First-principles data

Crystal  Case  Functional  Remark  log10 of the equilibrium fractional coverage by the intact molecule at 250 °C, ignoring reactions
methylated amorphous SiO2 as a model for SiOCH, with 2.8 Si–CH3 nm⁻² and 1.4 OH nm⁻²  hydridodimethylaluminium adsorbed, 1.45 nm² surface unit cell, gas-phase pressure of 10 Pa  transition-state theory on optB88-vdW//r2SCAN+rVV10  not checked against measurements; one patch of a glass that a learned potential made; the slab may have a lower form  -3.3
bare (0001) face of ruthenium  TiCl4 adsorbed on a full inhibitor layer of butanethiol (bound by BuSH → C4H9S* + ½ H2; 5.7 per nm²), 1.57 nm² surface unit cell, gas-phase pressure of 10 Pa  transition-state theory on optB88-vdW//r2SCAN+rVV10  not checked against measurements; with estimated vibrations  -5.7
bare W(110)  HfCl4 adsorbed on a full inhibitor layer of CF3COOH (bound by CF3COOH → C2OF3* + O* + ½ H2; 3.4 per nm²), 1.48 nm² cell, gas at 10 Pa  transition-state theory on rev-vdW-DF2//r2SCAN+rVV10  not checked against measurements; with estimated vibrations  -5.9
OH/NH-covered β-Si3N4(0001), with 6.0 OH nm⁻² and 6.0 NH nm⁻²  H2O adsorbed on a full inhibitor layer of (dimethylamino)trimethylsilane (bound by SiMe3(NMe2) + H* → SiC3H9* + C2H7N; 2.0 per nm²), 1.50 nm² surface unit cell, gas-phase pressure of 10 Pa  transition-state theory on ωB97M-V//r2SCAN+rVV10  r2SCAN+rVV10 missed its lab check on layers' densities and losses; the slab has a lower form  -8.3
clean TiN(100)  tetrakis(dimethylamido)molybdenum adsorbed on a full inhibitor layer of butanethiol (bound by BuSH → C4H9S* + ½ H2; 5.6 per nm²), 1.78 nm² surface unit cell, gas-phase pressure of 10 Pa  transition-state theory on optB88-vdW//r2SCAN+rVV10  not checked against measurements; the reference layer relaxed to a lower form; with estimated vibrations  -7.8
amorphous HfO2 with 6.7 OH per 100 Å² of surface  methoxo(methyl)bis(methylcyclopentadienyl)hafnium adsorbed on a full inhibitor layer of bis(dimethylamino)dimethylsilane (bound by SiMe2(NMe2)2 + H* → SiC4H12N* + C2H7N; 1.7 per nm²), 1.19 nm² surface unit cell, gas-phase pressure of 10 Pa  transition-state theory on rev-vdW-DF2//r2SCAN+rVV10  not checked against measurements; one patch of a glass that a learned potential made; with estimated vibrations  -10.3
amorphous Al2O3 with 7.2 OH per nm²  butylphosphonic acid adsorbed, 1.11 nm² cell, gas at 10 Pa  transition-state theory on optB88-vdW//r2SCAN+rVV10  not checked against measurements; one patch of a glass that a learned potential made; the slab has a lower form  0.0